First-principles data

| Formula | System | Theory | Remark | Result |
|---|---|---|---|---|
| asymmetric 48.2° grain boundary (5 -7 1)/(-1 -1 1) (Σ15) in L12 Al3Lu | - | PBEsol + Landauer transport | the same calculation in r2SCAN missed its lab check on pure metals' clean boundaries; a form of nearly equal energy has another resistance | resistance-area product 1.94 fΩ m²; mean reflection coefficient for electrons arriving from the (5 -7 1) grain 54.0 %; mean reflection coefficient for electrons arriving from the (-1 -1 1) grain 52.1 %; ballistic Landauer conductance per unit area 0.2740 ×10¹⁵ S/m² |
| (40-45) symmetric tilt grain boundary about the [1-210] axis in hcp Ru | - | PBEsol + Landauer transport | the same calculation in r2SCAN missed its lab check | resistance-area product 0.575 fΩ m²; R̄ 48.9 %; ballistic Landauer conductance per unit area 0.8495 ×10¹⁵ S/m² |
| Σ79 (11 1 6)[11-2] symmetric tilt grain boundary in bcc Mo | - | LAK + Landauer transport | the same calculation in r2SCAN missed its lab check | resistance-area product 0.878 fΩ m²; R̄ 50.5 %; ballistic Landauer conductance per unit area 0.5750 ×10¹⁵ S/m² |
| fcc Cu(111) / L12 Al3Li(111) junction | listed from the bottom up, matched at 19:4 surface cells, strained by up to 1.3%, each crystal's close-packed rows turned from the last one's by 23° | PBEsol + Landauer transport | the same calculation in r2SCAN missed its lab check on sharp joins of pure metals; an idealized interface; a layer is distorted or partly rebuilt | resistance-area product 0.447 fΩ m²; mean electron reflectance for upward incidence from the lower Cu 36.4 %; average reflection probability of electrons arriving from the overlying Al3Li 26.3 %; ballistic Landauer conductance per unit area 0.7013 ×10¹⁵ S/m² |
| the Σ57 (871)[-111] symmetric tilt grain boundary in fcc Al | - | r2SCAN + Landauer transport | this method missed its lab check; may depend on the cell's size | resistance-area product 0.238 fΩ m²; R̄ 24.6 %; ballistic Landauer conductance per unit area 1.033 ×10¹⁵ S/m² |
| W/N/W sandwich with bcc (001) leads and an N coverage of 8.3 atoms/nm² | listed from the bottom up, close-packed rows parallel | LAK + Landauer transport | the same calculation in r2SCAN missed its lab check on sharp joins of pure metals; an idealized interface | resistance-area product 1.30 fΩ m²; R̄ 50.2 %; ballistic Landauer conductance per unit area 0.3860 ×10¹⁵ S/m² |
| Ir(111) (fcc)/NiSi(010) (MnP-type) contact | listed from the bottom up, matched at 13:3 surface cells, strained by up to 2.6%, each crystal's close-packed rows turned from the last one's by 3° | r2SCAN + Landauer transport | this method missed its lab check on sharp joins of pure metals; an idealized interface | resistance-area product 1.32 fΩ m²; mean electron reflectance for upward incidence from the lower Ir 78.6 %; average reflection probability of electrons arriving from the overlying NiSi 27.5 %; ballistic Landauer conductance per unit area 0.4015 ×10¹⁵ S/m² |
| asymmetric 56° (-1 1 -10)/(1 0 1) GB in C11b-WSi2 | - | LAK + Landauer transport | the same calculation in r2SCAN missed its lab check on pure metals' clean boundaries; a lower structure may exist; sensitive to the cell, as the crystal has few channels | resistance-area product 15.2 fΩ m²; mean reflection coefficient for electrons arriving from the (-1 1 -10) grain 68.3 %; mean reflection coefficient for electrons arriving from the (1 0 1) grain 68.0 %; ballistic Landauer conductance per unit area 0.04480 ×10¹⁵ S/m² |